Nb2Fe (space group I4/mmm), (100) surface, 6.2 Å film | r2SCAN+rVV10 | D(E) averaged from about 0.2 eV below to about 0.2 eV above EF: 1.123 states/eV per atom | DOS spin polarization near EF: -1.00 % | maximum spin magnetic moment on a single atom: 2.933 Bohr magnetons
MgSiPAs (space group Cc), (010) surface, 8.3 Å film | r²SCAN | E_vac − E_VBM: 5.4 eV
MnCoSi2 (space group P4/mmm), point defect Co_Si^{0}, 32-atom supercell | r²SCAN | D(E) averaged from about 0.4 eV below to about 0.4 eV above EF: 0.367 states/eV per atom | DOS spin polarization near EF: -18.81 % | net magnetic moment of the simulation cell (spin only): 2.103 Bohr magnetons | maximum spin magnetic moment on a single atom: 2.065 Bohr magnetons
PtCoCu2Al4 (space group I4/mmm) | GGA-PBEsol | enthalpy of formation: -0.5 eV/atom